the ordered In₀.₀₆₂₅Ga₁.₉₃₇₅O₃(11̄1) surface (P1) was studied in r²SCAN, where its surface energy per unit area equals 1.35 J/m^2.